Within r2SCAN+rVV10, MoSeTe (Pnnm, orthorhombic) is found to have a net spin moment of 0.00 μB/atom.
Within r²SCAN, C4Ti3W (P63/mmc, hexagonal) is found to have an average volume per atom of 10.1 Å3/atom.